Computed values

* PtNi3Pb2Si2 (Pm), on the lattice of PtNi3Ge2Si2: GGA-PBE calculated band gap 0.00 eV
* Cu3N (P6322): RPBE calculated band gap 0.00 eV; vs observed: Cu3N (phase not stated): optical gap 1.48 eV (powder, direct gap, Cu second phase present)
* SnHfSi2O8 (Imm2), +1.6% biaxial strain in the (001) plane: GGA-PBEsol calculated band gap 2.77 eV
* GeTiO4 (P312), +1% biaxial strain in the (0001) plane: AM05 calculated band gap 3.85 eV